At the HSE06 on r2SCAN geometries level, a Ga atom (bonded to 4 O; 2.88 Å from the defect) at interstitial H (charge -1; as a hydroxyl; nearest metals Ga at 2.4 Å, Ga at 2.4 Å, Ga at 2.9 Å, Ga at 3.3 Å and Ga at 3.4 Å) in a-Ga2O3 (remark: such values missed their lab check; a learned potential made the glass; metals trap two of the electrons; includes a lasting rearrangement of the glass) shows a ⁷¹Ga quadrupolar coupling constant C_Q of 14.3 MHz.
At the rev-vdW-DF2 level, N2H4* → NH2NH* + H* on acac-precovered Rh(211) (1.7 acac/nm²) (1.78 nm² cell, acac: acetylacetonate) (remark: this method missed its lab check on clean surfaces' barriers) shows an E_a from the adsorbed reactant of 0.88 eV and an activation energy of the reverse reaction from the separately adsorbed products of 1.02 eV.
At the r2SCAN-D4/SMD//B3LYP-D4 with 12 explicit outer waters level, the reaction [Ce(H2O)8]³⁺ + C2H4O7P2⁴⁻ = [Ce(C2H4O7P2)(H2O)4]⁻ + 4 H2O in water (ligand, in any protonation state: 1-hydroxyethane-1,1-diphosphonate) (remark: the same calculation in ωB97M-V/SMD missed its lab check; the method's mean absolute error on like measurements is 2.9 log units; Ce's f orbital was held fixed, which can move it by several kJ/mol) shows a decadic logarithm of the complexation constant at 25 °C of 18.1.
At the ωB97X-D3(BJ) level, the gas-phase protolysis NbCp(CO)4 + CH3OH → Nb(CH3O)(CO)4 + CpH shows an entropy change of the reaction at 298 K and 1 bar of 14.1 J/(mol K) and a change in zero-point energy on reaction of -3.9 kJ mol⁻¹.
According to HSE06 hybrid DFT, hydrogen interstitial defect in amorphous In-Si-Zn oxide of metal composition In:Si:Zn = 3:1:2 (N = 145 atoms, sample 3) (remark: a learned potential made the glass; the activation energy is too high, to judge by measurements on In-Ga-Zn oxides) has a macroscopic migration barrier, highest saddle on the easiest long-range path minus deepest-site energy, q = +1 of 1.10 eV.
According to HSE06 hybrid DFT, O_i near the interfaces of ZrO2 with a SiO2 interlayer on Si(001) (2.4 Å into the amorphous SiO2 from interface 3, the second interface of SiO2 with ZrO2, bonded to 2 Si at charge 0, bonded to 2 Si at charge -2) (remark: one site in one model; one charge is only metastable; the defect moves or rebonds away from this site; not converged with the cell's size; this method missed its lab check; includes rebonding) has an offset ΔQ of the potential energy minima in the configuration coordinate diagram, 0/-2 of 16.5 amu^½ Å.
At the DFT (PBEsol) level, O diffusion in bulk Ir (remark: the same calculation in r2SCAN missed its lab check) shows an energy of O in the substitutional position above its ground-state configuration there of 0.00 eV and an energy of interstitial O above the most favourable O configuration there of 0.30 eV.
At the DFT (PBEsol) level, Be on B's site next to C on B's site in h-BN [P63/mmc] (at the measured lattice, charge -1, Cs symmetry, atom: the defect's C, with 3 N as neighbours) shows a highest local vibrational mode (LVM) frequency with only this atom allowed to move of 1201 cm^-1.
At the r2SCAN meta-GGA level, an O atom (bonded to 2 In and 2 Zn; 3.75 Å from the defect) at interstitial H (charge -1; as a hydroxyl; nearest metals Zn at 2.2 Å, In at 2.3 Å, In at 2.4 Å, In at 2.6 Å and Zn at 2.7 Å) in amorphous oxide of In and Zn in the atomic ratio 2:1 (remark: not checked against measurements; a learned potential made the glass; it may ionize in a larger cell; metals trap two of the electrons, and in HSE06 such forms are almost never as stable as charge +1; includes a lasting rearrangement of the glass; without the cell's charged background, about 0.2 eV higher per unit of positive charge; with the core hole its sign may differ) shows an O 1s binding energy shift without final-state effects, relative to the O average in the defect-free film of -0.14 eV and an initial-state contribution to the O 1s binding energy shift, referenced to the same atom with no defect present of 0.09 eV.
At the r2SCAN+rVV10 level, tetragonal SrTiO3(001) in a reconstructed, hydroxylated SrO-terminated form with OH shared between two Sr and lattice OH, after Cl substitution of 1.7 OH nm⁻² (1.21 nm² surface cell) shows a highest occupied energy level in the top half of the slab with respect to vacuum of -6.35 eV and an E_LUMO − E_vac for the upper half of the slab of -3.73 eV.
According to HSE06 hybrid DFT, Zn_Si point defect close to the interface of amorphous SiO2 on amorphous InGaZnO4 (5.3 Å from interface 1 in a-SiO2, coordinated by 4 O) (remark: one site in one model; a metastable level; involves a charge at which the stack's own anions bond to each other; this method missed its lab check) has an ε(0/-1) − E_VBM, a-InGaZnO4 of 2.55 eV, an E_c − E(0/-1), amorphous InGaZnO4 of 0.07 eV, an ε(0/-1) − E_VBM, a-SiO2 of 3.28 eV and an E_c − E(0/-1), amorphous SiO2 of 4.19 eV.
At the r2SCAN ΔSCF on r2SCAN+rVV10 geometries level, an F atom (bonded to Cl) of intact adsorbed ClF3 on bare monoclinic HfO2(-111) (coverage 0.76 per nm²) (remark: not checked against measurements; at best metastable, as a reacted form is lower) shows an initial-state part of the F 1s shift (relative to F bonded to Cl in gaseous ClF3, 1.61 Å from its heavy neighbour) of -2.61 eV.
According to r2SCAN meta-GGA, a freestanding 1.52-nm-diameter nanowire oriented along the [100] direction of intermetallic ScAl [Pm-3m] (32-atom Al16Sc16 repeat unit) (remark: this method missed its lab check on elements' work functions; magnetic here, unlike the bulk, perhaps spuriously) has a work function of 3.58 eV.
At the optB88-vdW//rev-vdW-DF2 level, SiCl4 adsorbed on Ru/Si-terminated CsCl-type RuSi(110) precovered with 2.1 tmm per nm² (0.97 nm² cell, tmm: trimethylenemethane) (remark: the same calculation in rev-vdW-DF2 missed its lab check on clean surfaces) shows a binding energy to the surface (negative if bound) of -0.65 eV and a change in adsorption energy relative to the clean surface (positive = weaker binding) of -0.14 eV.
According to HSE06 hybrid DFT, Ru_{Ge} in cristobalite-like GeSe2 [I-42d] (μ_i = μ_i(pure element) for every species) (remark: a hybrid suits this metal reservoir poorly; not checked against measurements) has a defect formation energy with E_F halfway between the VBM and CBM of 1.27 eV, a favored charge state for the Fermi level at the gap center of 0.00 e, a defect formation energy at the valence band maximum (q = +1) of 0.74 eV, a defect formation energy at the valence band maximum (q = 0) of 1.27 eV and a defect formation energy at the valence band maximum (q = -3) of 6.90 eV.
At the RPBE on r2SCAN geometries level, Na diffusing by the vacancy mechanism in V2AlC (vanadium aluminum carbide) [P6_3/mmc] (on the Al sublattice, in a pair with one Al vacancy) (remark: not checked against measurements; activation energies built on it missed their lab check) shows an E_m in the (001) plane of 0.74 eV and an energy of the highest solute–vacancy exchange transition state above the lowest-energy solute–vacancy pair of 0.42 eV.